| Crystal | Symmetry | Case | Theory | Enthalpy relative to the C2/m phase [meV/atom] |
|---|---|---|---|---|
| BiP | R3m | at 0.5 GPa | r²SCAN | -7.09 |